First-principles data

Q: What does PBE+D3 give for a sheet of AgInI4 [P2/m] (1L nanosheet)?
A: The cleavage energy is 0.25 J/m².